Q: What does r2SCAN give for U2PN2 in I4/mmm, No. 139?
A: The magnetic moment per atom is 0.6 μ_B/atom.

Q: What does PBEsol give for the (100) Cs2IrClBr5 surface in I4mm, No. 107 (11.0 Å thick)?
A: The magnetic moment per atom is 0.1 μ_B/atom.

Task: estimate the r2SCAN result for Fe4Pt3Ni in P4/mmm, No. 123.
Answer: magnetic moment per atom 1.8 μ_B/atom

Task: estimate the PBEsol result for Co2NiAl3 in Cmmm, No. 65.
Answer: magnetic moment per atom 0.1 μ_B/atom

Task: estimate the PBEsol result for the (100) Pu2Ni2In surface in P4/mbm, No. 127 (14.2 Å thick) (remark: not the ground state).
Answer: magnetic moment per atom 2.1 μ_B/atom

Q: What does PBEsol+SOC give for Sc3MnN in R-3c?
A: The magnetic moment per atom is 0.6 μ_B/atom.

Task: estimate the HSE06 result for the (010) Na2US3 surface in C2/m, No. 12 (11.9 Å thick).
Answer: magnetic moment per atom 0.3 μ_B/atom

Q: What does r2SCAN give for a (010)-oriented slab of CrIrNi (around 8 Å in thickness, indices relative to the ordered structure's axes, outermost Cr exchanged for Mn) (remark: doubtful)?
A: The magnetic moment per atom is 0.6 μ_B/atom.

Task: estimate the HSE06 result for the (001) VCr2Pt8 surface in Immm, No. 71 (17.3 Å thick).
Answer: magnetic moment per atom 0.7 μ_B/atom

Q: What does HSE06 give for the (0001) hexagonal TbH3O3 surface (7.0 Å thick)?
A: The magnetic moment per atom is 0.9 μ_B/atom.

Q: What does rVV10 give for CoSeBr in Pmmn, No. 59?
A: The magnetic moment per atom is 0.0 μ_B/atom.

Task: estimate the BEEF-vdW result for the (010) Co3Si surface in Cmcm, No. 63 (3.7 Å thick) (remark: doubtful).
Answer: magnetic moment per atom 1.0 μ_B/atom

Q: What does PBEsol give for the (10-11) EuCd2Sb2 surface in P-3m1, No. 164 (10.7 Å thick)?
A: The magnetic moment per atom is 1.4 μ_B/atom.

Q: What does rMS-RPBEl give for FePt2Pd2Ni3 in P2/m?
A: The magnetic moment per atom is 0.9 μ_B/atom.

Q: What does r2SCAN give for the (110) FeRh2In surface in Fm-3m, No. 225 (6.5 Å thick)?
A: The magnetic moment per atom is 1.1 μ_B/atom.

Q: What does r2SCAN give for Cu2NiO3 in Pmmn (remark: not the ground state)?
A: The magnetic moment per atom is 0.4 μ_B/atom.